Computed values

| compound | symmetry | functional | E_f [eV atom⁻¹] |
|---|---|---|---|
| Pb4CdSTe4 | R3m | r²SCAN | -0.51 |
| Ta3Ru4Al | Cmmm | SOGGA | -0.47 |